Simulation summary

Cr2HfVN4 (R3m, no. 160) by PET-OMat-S (machine-learned potential) => formation energy from the elements -0.9 eV atom⁻¹
Zr2Sn (P63/mmc, no. 194) by r2SCAN+D3(BJ)-ATM => formation energy from the elements -0.6 eV atom⁻¹
Ba2SrCaSe4 (P2/m) by DFT-PBEsol => formation energy from the elements -2.0 eV atom⁻¹
Rb3KZnP2 (R3m, no. 160) by DFT-PBEsol => formation energy from the elements -0.4 eV atom⁻¹
Ba2Ca2P2O (I4/mmm, no. 139) by SevenNet-0 (machine-learned potential) => formation energy from the elements -1.7 eV atom⁻¹
ordered Bi2S0.5Te2.5 (Cm, no. 8) by DFT (LDA) (remark: doubtful: it includes the strain energy of another functional's geometry) => formation energy from the elements -0.2 eV atom⁻¹
ordered Zr1.5Ti0.5NbSb (I4mm, no. 107) by DFT-PBEsol => formation energy from the elements -0.4 eV atom⁻¹
AgInSbS4 (Imma, no. 74) by PET-OMat-S (machine-learned potential) => formation energy from the elements -0.3 eV atom⁻¹
VRh3Ga2 (P4/mmm, no. 123) by DFT-PBEsol => formation energy from the elements -0.6 eV atom⁻¹
AgCuTl2Cl6 (I4/mmm, no. 139) by optPBE-vdW (remark: doubtful: it includes the strain energy of another functional's geometry) => formation energy from the elements -0.9 eV atom⁻¹
PbZr3O7 (P21/m, no. 11) by DFT-PBEsol => formation energy from the elements -3.1 eV atom⁻¹
YTi2Ir2 (I4/mmm, no. 139) by SevenNet-l3i5 (machine-learned potential) (remark: doubtful: it relaxed to a cell whose proportions differ from the given one's by over 8%) => formation energy from the elements -0.8 eV atom⁻¹